Crystal	Space group	System	Functional	Surface energy γ [J/m²]
Sc2Ti2Sn2N	I4/mmm	(001) surface, 7.4 Å film	MACE-MPA-0 (machine-learned potential)	0.7
Heusler NbCo2Al	Fm-3m	(110) surface, 4.2 Å film	PET-OMat-S (machine-learned potential)	2.0